DFT results

| Compound | Space group | Case | Functional | Remark | Result |
|---|---|---|---|---|---|
| SrSiO<sub>3</sub> | #221 | - | HSE06 | - | lattice constant a 3.649 Å |
| PdNiGeSi | Pmc21 | - | r2SCAN | - | lattice constant a 3.412 Å; lattice constant b 5.968 Å; lattice constant c 5.499 Å; density 7.884 g/cm³; mean distance to the nearest neighbour 2.363 Å; shortest distance between two atoms 2.317 Å |
| TaWCo9Cu | R3m | Ti substituting for Ta, 1 in 4 | r2SCAN | doubtful | lattice constant a 5.066 Å; lattice constant c 18.58 Å; mean distance from the doped site to its 12 nearest neighbours 2.537 Å; change in volume per atom -0.327 % |
| CaCuBi | P63mc | Sn substituting for Bi, 1 in 8 | PBEsol | - | lattice constant a 4.574 Å; lattice constant c 7.553 Å; mean distance from the doped site to its 10 nearest neighbours 3.002 Å; change in volume per atom -0.599 % |
| Pb4CdSTe4 | R-3m | - | HSE06 | - | lattice constant a 4.468 Å; lattice constant c 54.62 Å; density 7.826 g/cm³; mean distance to the nearest neighbour 3.119 Å; shortest distance between two atoms 3.032 Å |
| platinum tin phosphide (Pt<sub>5</sub>SnP) | #123 | - | r2SCAN | - | lattice constant a 3.956 Å; lattice constant c 7.108 Å |
| BaCa3Pd8 | P3m1 | Y substituting for Ca (next to 4 Ca and 12 Pd), 1 in 9 | r2SCAN | - | lattice constant a 5.483 Å; lattice constant c 9.014 Å; mean distance from the doped site to its 16 nearest neighbours 3.219 Å; change in volume per atom -0.022 % |
| cadmium titanium oxide (CdTiO<sub>3</sub>) | #26 | - | r2SCAN | - | lattice constant a 7.612 Å; lattice constant b 5.321 Å; lattice constant c 5.443 Å |
| ordered PbSe<sub>0.5</sub>Te<sub>0.5</sub> | #25 | - | r2SCAN | - | lattice constant a 4.493 Å; lattice constant b 6.357 Å; lattice constant c 4.591 Å; density 7.863 g/cm³; mean distance to the nearest neighbour 3.065 Å; mean distance from Pb to its 6 nearest neighbours 3.207 Å |
| CdCN<sub>2</sub> | #166 | Ge atom occupying a N lattice site (Ge<sub>N</sub>), 3.85% Ge | r2SCAN | - | lattice constant a 3.603 Å; lattice constant c 14.69 Å; mean distance from the doped site to its nearest neighbour 1.845 Å; change in volume per atom 4.185 % |
| BaBOF<sub>3</sub> | #14 | S atom occupying a F lattice site (S<sub>F</sub>) (site 1 of 3), 1 in 24 | HSE06 | - | lattice constant a 4.753 Å; lattice constant b 15.83 Å; lattice constant c 4.403 Å; mean distance from the doped site to its nearest neighbour 1.967 Å; change in volume per atom 3.020 % |
| ordered AlP<sub>0.875</sub>As<sub>0.125</sub> | #6 | Cd atom occupying an Al lattice site (Cd<sub>Al</sub>) (site 7 of 8), 1 in 32 | r2SCAN | - | lattice constant a 6.758 Å; lattice constant b 3.893 Å; lattice constant c 12.94 Å; mean distance from the doped site to its 4 nearest neighbours 2.532 Å; change in volume per atom 0.633 % |
| V-Pd-Bi compound V<sub>2</sub>Pd<sub>9</sub>Bi | #123 | - | r2SCAN | - | lattice constant a 3.959 Å; lattice constant c 11.87 Å |
| TaTe2H | R3m | - | r²SCAN+D3(BJ) | - | lattice constant a 3.591 Å; lattice constant c 21.99 Å |
| scandium indium nitride (Sc<sub>5</sub>In<sub>2</sub>N<sub>7</sub>) | #12 | Hf atom occupying a Sc lattice site (Hf<sub>Sc</sub>) (site 1 of 3), 1 in 10 | r2SCAN | - | lattice constant a 10.64 Å; lattice constant b 3.231 Å; lattice constant c 9.676 Å; mean distance from the doped site to its 6 nearest neighbours 2.218 Å; change in volume per atom 0.098 % |
| ordered Zr<sub>2</sub>Ga<sub>0.5</sub>Al<sub>0.5</sub> | #124 | - | r2SCAN | - | lattice constant a 6.756 Å; lattice constant c 5.439 Å |